Computed values

crystal; symmetry; theory; result
monoclinic Ca2V(HPO4)2(PO4)·H2O; C2/c, no. 15; r2SCAN+U; "2p orbital population per O atom (occupied states) 5.1; VBM-referenced center of mass of the occupied O 2p partial DOS -4.44 eV"
CaTaBO5; C2/c; r2SCAN; "5d orbital population per Ta atom (occupied states) 2.4; VBM-referenced center of mass of the occupied Ta 5d partial DOS -3.87 eV; 2p orbital population per B atom (occupied states) 1.0; VBM-referenced center of mass of the occupied B 2p partial DOS -4.75 eV; 2p orbital population per O atom (occupied states) 5.0; VBM-referenced center of mass of the occupied O 2p partial DOS -2.42 eV"
CaFeNiAs2; I-4m2; r2SCAN; "3d orbital population per Fe atom (occupied states) 6.8; occupied Fe 3d band centre relative to EF -2.79 eV; 3d orbital population per Ni atom (occupied states) 8.9; occupied Ni 3d band centre relative to EF -2.02 eV; 4s orbital population per As atom (occupied states) 1.7; occupied As 4s band centre relative to EF -11.89 eV"
tetragonal Ti9ZnAl2; P4/mmm, no. 123; r2SCAN; "3d orbital population per Ti atom (occupied states) 3.0; occupied Ti 3d band centre relative to EF -1.23 eV; 3d orbital population per Zn atom (occupied states) 9.9; occupied Zn 3d band centre relative to EF -7.01 eV; 3p orbital population per Al atom (occupied states) 2.7; occupied Al 3p band centre relative to EF -2.46 eV"
Rb3DySc2Se6; C2/m; r2SCAN+rVV10; "4p orbital population per Rb atom (occupied states) 6.0; VBM-referenced center of mass of the occupied Rb 4p partial DOS -10.83 eV; 5d orbital population per Dy atom (occupied states) 1.8; 3d orbital population per Sc atom (occupied states) 1.6; 4p orbital population per Se atom (occupied states) 4.9; VBM-referenced center of mass of the occupied Se 4p partial DOS -1.79 eV"
alpha-Ce; Fm-3m, no. 225; r2SCAN; "5d orbital population per Ce atom (occupied states) 2.5; occupied Ce 5d band centre relative to EF -1.39 eV; 4f orbital population per Ce atom (occupied states) 1.1; occupied Ce 4f band centre relative to EF -0.69 eV"
cubic LiGdPt4; F-43m, no. 216; r2SCAN; "5d orbital population per Gd atom (occupied states) 2.1; occupied Gd 5d band centre relative to EF -3.26 eV; 4f orbital population per Gd atom (occupied states) 7.1; occupied Gd 4f band centre relative to EF -5.42 eV; 5d orbital population per Pt atom (occupied states) 9.0; occupied Pt 5d band centre relative to EF -3.54 eV"
orthorhombic Zr3Cu4Ge4; Immm, no. 71; r2SCAN; "4p orbital population per Ge atom (occupied states) 3.3; occupied Ge 4p band centre relative to EF -3.94 eV"
tetragonal LiFeAs; P4/nmm, no. 129; r2SCAN; "3d orbital population per Fe atom (occupied states) 6.7; occupied Fe 3d band centre relative to EF -3.01 eV; 4s orbital population per As atom (occupied states) 1.7; occupied As 4s band centre relative to EF -11.52 eV; 4p orbital population per As atom (occupied states) 4.3; occupied As 4p band centre relative to EF -3.46 eV"
tetragonal PdGaAl4; I4_1/amd, no. 141; r2SCAN; "3p orbital population per Al atom (occupied states) 2.0; occupied Al 3p band centre relative to EF -3.85 eV"
tetragonal Bi2Cu2ZrO4S2; I4/mmm, no. 139; r2SCAN; "4d orbital population per Zr atom (occupied states) 1.6; VBM-referenced center of mass of the occupied Zr 4d partial DOS -5.59 eV; 2p orbital population per O atom (occupied states) 4.9; VBM-referenced center of mass of the occupied O 2p partial DOS -4.78 eV; 3p orbital population per S atom (occupied states) 4.9; VBM-referenced center of mass of the occupied S 3p partial DOS -3.84 eV"
monoclinic CrTi2Te6; C2/m, no. 12; r2SCAN+rVV10; "5p orbital population per Te atom (occupied states) 4.3; occupied Te 5p band centre relative to EF -2.65 eV"
tetragonal Tm5Ir3; P4/ncc, no. 130; r2SCAN; "5d orbital population per Tm atom (occupied states) 2.0; occupied Tm 5d band centre relative to EF -2.67 eV; 5d orbital population per Ir atom (occupied states) 8.1; occupied Ir 5d band centre relative to EF -2.82 eV"
tetragonal Tl4MgBr6; P4/mnc, no. 128; r2SCAN+rVV10; "6s orbital population per Tl atom (occupied states) 1.9; VBM-referenced center of mass of the occupied Tl 6s partial DOS -3.50 eV; 6p orbital population per Tl atom (occupied states) 0.9; 4p orbital population per Br atom (occupied states) 5.5; VBM-referenced center of mass of the occupied Br 4p partial DOS -1.70 eV"
monoclinic Na2Pb3Cl8; C2/m, no. 12; r2SCAN+rVV10; "6s orbital population per Pb atom (occupied states) 2.0; VBM-referenced center of mass of the occupied Pb 6s partial DOS -5.84 eV; 6p orbital population per Pb atom (occupied states) 1.3; 3p orbital population per Cl atom (occupied states) 5.5; VBM-referenced center of mass of the occupied Cl 3p partial DOS -1.77 eV"
triclinic Mg4Ag2Zn2Ga; P-1, no. 2; r2SCAN; "4d orbital population per Ag atom (occupied states) 9.9; occupied Ag 4d band centre relative to EF -5.43 eV; 3d orbital population per Zn atom (occupied states) 10; occupied Zn 3d band centre relative to EF -7.74 eV; 4s orbital population per Ga atom (occupied states) 1.6; occupied Ga 4s band centre relative to EF -6.62 eV"
monoclinic BaBON; P2_1/c, no. 14; r2SCAN; "5p orbital population per Ba atom (occupied states) 5.9; VBM-referenced center of mass of the occupied Ba 5p partial DOS -11.67 eV; 2p orbital population per B atom (occupied states) 1.2; VBM-referenced center of mass of the occupied B 2p partial DOS -4.22 eV; 2p orbital population per O atom (occupied states) 5.1; VBM-referenced center of mass of the occupied O 2p partial DOS -3.14 eV"
tetragonal EuAu2GaAl; P4/nmm, no. 129; r2SCAN; "5d orbital population per Eu atom (occupied states) 1.7; occupied Eu 5d band centre relative to EF -3.01 eV; 4f orbital population per Eu atom (occupied states) 6.8; occupied Eu 4f band centre relative to EF -0.33 eV; 5d orbital population per Au atom (occupied states) 9.5; occupied Au 5d band centre relative to EF -5.24 eV"
trigonal CaScNi2Ge2; P-3m1, no. 164; r2SCAN; "4p orbital population per Ge atom (occupied states) 3.5; occupied Ge 4p band centre relative to EF -2.75 eV"
Ba2NiUO6; Fm-3m; r2SCAN+U; "5p orbital population per Ba atom (occupied states) 5.9; VBM-referenced center of mass of the occupied Ba 5p partial DOS -11.28 eV; 3d orbital population per Ni atom (occupied states) 8.2; VBM-referenced center of mass of the occupied Ni 3d partial DOS -2.79 eV; 6d orbital population per U atom (occupied states) 1.9; VBM-referenced center of mass of the occupied U 6d partial DOS -3.57 eV"
tetragonal LaCoRh2B; P4/mmm, no. 123; r2SCAN; "5d orbital population per La atom (occupied states) 2.2; occupied La 5d band centre relative to EF -3.00 eV; 4f orbital population per La atom (occupied states) 0.3; occupied La 4f band centre relative to EF -2.27 eV; 3d orbital population per Co atom (occupied states) 7.8; occupied Co 3d band centre relative to EF -1.99 eV"
orthorhombic Ag7O8(NO3); Fmm2, no. 42; r2SCAN; "4d orbital population per Ag atom (occupied states) 9.3; occupied Ag 4d band centre relative to EF -4.10 eV; 2p orbital population per N atom (occupied states) 1.8; occupied N 2p band centre relative to EF -9.69 eV; 2p orbital population per O atom (occupied states) 4.8; occupied O 2p band centre relative to EF -4.07 eV"
tetragonal Ca2Pt4AgGa3; P-4m2, no. 115; r2SCAN; "4p orbital population per Ga atom (occupied states) 2.4; occupied Ga 4p band centre relative to EF -3.52 eV"
NH4C2HO4; P21/c; r2SCAN+rVV10; "2p orbital population per N atom (occupied states) 4.2; VBM-referenced center of mass of the occupied N 2p partial DOS -6.86 eV"